DFT results

compound & system & theory & remark & result \\
\hline
uncovered Mo(110) vs. NH$_{2}$/NH-terminated amorphous Si$_{3}$N$_{4}$ (4.3 and 4.3 per nm² respectively) & initial uptake of MoCl5 after the inhibitor trichloro(propyl)silane (100 Pa; a layer with a one-molecule gap in each cell wherever it stays), P$_{prec}$ = 10 Pa & transition-state theory on r2SCAN+rVV10 (no better than guessing on published processes) & this method missed its lab check on sticking probabilities; first steps on ideal surfaces, not a film's selectivity; one patch of a glass that a learned potential made; the slab has a lower form; this approach missed its lab check on selectivity; uptake on Mo(110) may be too high; uptake on Si3N4 is rough & log10 of the uptake rate ratio of Mo(110) to Si$_{3}$N$_{4}$ at 250 °C 10.7; log10 of the uptake rate ratio of Mo(110) to Si$_{3}$N$_{4}$ at 400 °C 9.6 \\
In-Ga-O in the amorphous phase (In:Ga at. ratio 1:5) & Ga atom (bonded to 4 O at 1.83 to 1.89 Å) (the 2nd highest in coupling of 3 such), defect-free, melt-quenched sample 1 & r2SCAN with semicore states & such values missed their lab check; a learned potential made the glass & C_Q(⁷¹Ga) 10.1 MHz \\
the aqueous reaction CH3C(O)OOH + Si(GeH3)3(OSiH3) → CH3COOH + Si(GeH3)2(OGeH3)(OSiH3) & undissociated molecules at 1 mol/L in pure water, no explicit solvent & DLPNO-CCSD(T)/CBS//B3LYP-D4 plus ωB97M-V/SMD solvation & checked against only a few measurements & Gibbs free energy change for the reaction at 25 °C -452.8 kJ mol⁻¹ \\
gaseous SnHCl2 & name: dichlorohydridotin & binary-encounter-Bethe (BEB) theory on Hartree-Fock orbitals with an ωB97M-V threshold & - & peak electron-impact total ionization cross section (TICS) 10.4 Å² \\
x = 1.5 composition of a-SiOₓ modeled by Si$_{44}$O$_{66}$ & reaction Si-Si + HF → Si-F + H-Si of one molecule with one Si-Si bond, at one 2.42 Å Si–Si bond selected for a low-lying TS, attacked centre linked to 2 O and 2 Si, leaving centre to 2 O and 2 Si with its back bonds at 101°, 105° and 125° to that bond & r2SCAN+rVV10 & barely checked against measurements; the glass is a bond-switching model; other bonds change too; probably about 0.2 eV too low, to judge by coupled cluster on molecules & transition-state energy relative to the gas-phase molecule and pristine glass 0.57 eV; barrier to reaction from the molecule's energetically most favourable state beside the bond 0.99 eV \\
amorphous In-Ga-Zn oxide (In:Ga:Zn = 5:1:6) & Zn atom (bonded to 4 O at 1.93 to 2.00 Å), defect-free, quenched sample 3 & HSE06 on r2SCAN geometries & such values missed their lab check; a learned potential made the glass & ⁶⁷Zn C_Q 22.4 MHz \\
parallel bilayer of boron phosphide on WS2 sliding from AbA Bc to AbA Ca stacking & anion positions in capital letters, lowest plane first, strained to remove the lattice mismatch & r2SCAN+rVV10 & not checked against measurements; only one of the two stackings is stable, so it can't switch & change in the electrostatic potential offset (upper vacuum plateau minus lower) -22.0 mV; switchable out-of-plane polarization P_2D (half the absolute change in dipole per area) 0.097 pC/m \\
decomposition of chemisorbed or physisorbed SiH$_{2}$CH$_{3}$ to surface-bound SiHCH$_{3}$ and H on Co/Si-terminated CoSi$_{2}$(110) & - & r2SCAN+rVV10//rev-vdW-DF2 & the same calculation in rev-vdW-DF2 missed its lab check & activation energy (E$_{a}$) relative to the adsorbed reactant state 0.20 eV \\
fcc-Al$_{0.917}$Ag$_{0.083}$ random alloy & - & r2SCAN & - & a-axis lattice parameter 4.008 Å; mean first-neighbor Ag-Ag distance 2.891 Å; mean nearest-neighbour Ag-Al distance 2.841 Å; mean first-neighbor Al-Al distance 2.833 Å \\
In-Zn-O in the amorphous phase (In:Zn at. ratio 1:3) & O atom (bonded to 1 In and 3 Zn; 3.45 Å from the defect) at an O vacancy holding one H (charge -1; as H on metal; the missing O was bonded to 1 In and 3 Zn; nearest metals Zn at 1.5 Å, Zn at 1.7 Å, Zn at 1.8 Å, Zn at 2.6 Å and Zn at 2.9 Å) & r2SCAN & such values missed their lab check; a learned potential made the glass; metals trap two of the electrons, and in HSE06 such forms are almost never as stable as charge +1 & ¹⁷O QCC (C_Q) -3.54 MHz; EFG asymmetry parameter η 0.32 \\
diamond cubic silicon & Na at an interstitial site (Na$_{\mathrm{i}}$), charge state +1, free-carrier scattering neglected, defect concentration 1 × 10²⁰ cm⁻³ & PBEsol (partly with r2SCAN force constants) + T-matrix and Boltzmann transport & the same calculation in r2SCAN missed its lab check on dopants that give free carriers & average phonon-defect scattering rate at 1 THz 0.050 ns⁻¹; average phonon-defect scattering rate at 1.5 THz 0.29 ns⁻¹; average phonon-defect scattering rate at 2 THz 1.1 ns⁻¹; average phonon-defect scattering rate at 3 THz 17 ns⁻¹; average phonon-defect scattering rate at 4 THz 62 ns⁻¹; average phonon-defect scattering rate at 6 THz 140 ns⁻¹ \\
amorphous Al2O3 with 7.2 OH per nm² & SnCl4 adsorbed, 1.11 nm² cell & transition-state theory on optB88-vdW//r2SCAN+rVV10 & not checked against measurements; one patch of a glass that a learned potential made; the slab has a lower form & activation energy for molecular desorption from the Arrhenius equation at 250 °C 1.38 eV; decadic logarithm of the molecular desorption rate constant in s⁻¹ at 150 °C 1.3; decadic logarithm of the molecular desorption rate constant in s⁻¹ at 250 °C 4.4; decadic logarithm of the molecular desorption rate constant in s⁻¹ at 350 °C 6.6; decadic logarithm of the molecular desorption rate constant in s⁻¹ at 450 °C 8.1 \\